Calculations on the gas-phase reaction e + TaO → Ta⁺ + O + 2e with PBE0-D3(BJ)//ωB97X-D3(BJ) (remark: not checked against measurements; an atom's spin-orbit lowering may be too small) yield a thermodynamic threshold energy at 0 K of 15.16 eV.
With B3LYP-D4/C-PCM, we obtain for the third transition state in the aqueous cleavage of the Si-N bond of Si(SiH3)(NH2)2-NHSiH3 (a cluster model of silicon-rich nitride) by water (3 further explicit waters, in pure water, associative path; at this point: H transfer) an internuclear distance of the scissile Si–N bond to the leaving group of 2.061 Å and an absolute value of the imaginary frequency of 792 cm^-1.
Calculations on a Zn atom (bonded to 4 O; 3.41 Å from the defect) at an O vacancy (charge +2; the missing O was bonded to 1 In, 1 Ga and 1 Zn; nearest metals In at 1.8 Å, Zn at 2.1 Å, Ga at 2.5 Å, Zn at 2.8 Å and Zn at 3.1 Å) in low-density non-crystalline InGaZnO₄ (mass density 5.24 g/cm³) with r²SCAN (remark: not checked against measurements; a learned potential made the glass; includes a lasting rearrangement of the glass; without the cell's charged background, about 0.2 eV higher per unit of positive charge; with the core hole its sign may differ) yield an initial-state chemical shift of the Zn 1s binding energy from its mean in the defect-free film of 0.26 eV and a change in the atom's initial-state Zn 1s binding energy on introducing the defect of 0.37 eV.
Calculations on an N vacancy near the interface of SiO₂ on the polar faces of GaN (d = 1.3 Å from interface 1 into GaN, (0001) Ga-face of GaN abutting SiO₂, NN: 4 Ga) with r²SCAN (remark: one site in one model; the defect moves or rebonds away from this site; includes a wider rearrangement of the stack; not converged with the cell's size; the same calculation in HSE06 missed its lab check) yield an effective correlation energy U for defect charge q = +2 of -0.47 eV and an effective correlation energy U for defect charge q = +1 of 1.12 eV.
Calculations on F on O's site next to a vacancy of O in monoclinic HfO2 in P21/c (charge -2, spin 1/2, on the O site with 4 Hf at a mean 2.20 Å and the O site with 3 Hf at a mean 2.08 Å, about C1 symmetry, nucleus: Hf with 6 O at 2.13 to 2.32 Å, 3.17 Å from the atom with the most spin) with r2SCAN on HSE06 geometries yield a net unpaired spin inside the atomic Voronoi polyhedron of 0.184 electrons.
With ωB97M-V//ωB97X-D3(BJ), we obtain for the gas-phase dissociation SiMe(OSiH3)⁻ → Si(OSiH3)⁻ + CH3 (remark: not checked against measurements) a dissociation energy at 0 K of 2.83 eV.
Calculations on gaseous [Ge(OMe)2]2 with PBE0-D3(BJ) yield a permanent dipole moment of 0.02 D, a highest occupied molecular orbital (HOMO) energy of -6.72 eV, a theoretical E_gap (HOMO-LUMO) of 5.63 eV, a zero-point energy (ZPE) of 442.7 kJ/mol, an absolute entropy at 298 K (standard state) of 535 J/(mol K) and a strongest IR band position (harmonic) of 1084 cm^-1.
Calculations on the first intermediate in the aqueous cleavage of the Si-O bond of SiF3-OSiH3 (a cluster model of SiO2) by water (helped by HF) (3 further explicit waters, etchant at 1 mol/L, associative path; at this point: adduct) with B3LYP-D4/C-PCM yield an internuclear distance of the scissile Si–O bond to the leaving group of 1.661 Å.
With PBE0-D3(BJ), we obtain for the gas-phase reaction B(NEt2)3 + H2S → B(NEt2)2(SH) + HNEt2 a magnitude of the imaginary vibrational frequency at the first-order saddle point of 108 cm^-1, a length of the S-H bond being cleaved at the first-order saddle point of 2.199 Å, a length of the B-N bond being cleaved at the first-order saddle point of 1.599 Å, a r‡(N···H), forming of 1.046 Å and a r‡(B···S), forming of 2.723 Å.
With PBE0-D3(BJ), we obtain for gaseous [BH2(NEt2)]2 a B-H bond distance, center to ligand of 1.207 Å, a B-N bond distance, center to ligand of 1.597 Å, an IAO partial charge of the central B atom of -0.11 e, a Bader partial charge on the B centre of 1.97 e and a distance between the two central atoms of 2.176 Å.
With rev-vdW-DF2, we obtain for an ordered monolayer of the aminosilane C15H35NSi (O-H* + R-SiMe2(NMe2) → O-SiMe2R* + HNMe2, R = undecyl) on α-quartz SiO₂(0001) slab with a geminal hydroxyl coverage of 9.7 OH/nm² (packing density 1.95 molecules/nm², 2 per supercell) (remark: not checked against measurements) a reaction energy per molecule relative to the uncoated surface and gas-phase molecules (negative = favorable) of -1.22 eV and a reaction energy per unit area relative to the uncoated surface and gas-phase molecules (negative = favorable) of -2.4 eV/nm².
With RPBE, we obtain for diffusion of the interstitial O along the coincidence interface of Al3Sc(111) with Ta-terminated WC-type TaN(0001) (1:4 heterointerface supercell, azimuthal angle 0°, misfit strain of -1.6% and -1.6% accommodated in TaN) (remark: the same calculation in r2SCAN missed its lab check; an idealized interface) a migration barrier along [101̄] of 0.48 eV, a migration barrier along [1̄21̄] of 0.48 eV, an excess migration barrier over bulk for the easiest direction of -0.04 eV and a migration barrier in the easiest direction minus the bulk's, plus the segregation energy of -0.15 eV.